| Compound | Method | Remark | Result |
|---|---|---|---|
| B diffusion along the (11-22)[1-100] symmetric tilt grain boundary in hcp Ru | DFT (PBEsol) | the same calculation in r2SCAN missed its lab check | activation energy including any defect formation (along [1-100]) 3.11 eV; activation energy including any defect formation (along [11-2-3]) 2.39 eV; activation energy in the easiest direction minus the bulk's 0.58 eV; activation energy in the easiest direction minus the bulk's, plus the segregation energy -1.04 eV |
| B diffusion in fcc Cu along the Σ3 (111) symmetric tilt grain boundary with tilt axis [1-10] | DFT (PBEsol) | the same calculation in r2SCAN missed its lab check | activation energy including any defect formation (along [1-10]) 0.75 eV; activation energy including any defect formation (along [11-2]) 0.75 eV; activation energy in the easiest direction minus the bulk's -0.23 eV; activation energy in the easiest direction minus the bulk's, plus the segregation energy -0.22 eV |
| diffusion of Mn along the fcc Rh Σ5 (310)[001] symmetric tilt GB | r2SCAN meta-GGA | this method missed its lab check | activation energy including any defect formation (along [001]) 1.39 eV; activation energy including any defect formation (along [1-30]) 1.41 eV; activation energy in the easiest direction minus the bulk's -2.23 eV; activation energy in the easiest direction minus the bulk's, plus the segregation energy -2.38 eV |
| B diffusion along the Σ3 (110) twist grain boundary in bcc Mo | DFT (PBEsol) | the same calculation in r2SCAN missed its lab check | activation energy including any defect formation (along [1-12]) 1.63 eV; activation energy including any defect formation (along [1-1-1]) 1.92 eV; activation energy in the easiest direction minus the bulk's 0.40 eV; activation energy in the easiest direction minus the bulk's, plus the segregation energy -0.84 eV |
| N diffusion in bulk Ir | RPBE+D4 | the same calculation in r2SCAN missed its lab check | activation energy including any defect formation 2.11 eV |